Simulation summary

PET-OMAD-S (machine-learned potential) run on monoclinic Mg5CdHg2Se8 (#8) finished: formation enthalpy = -0.87 eV/atom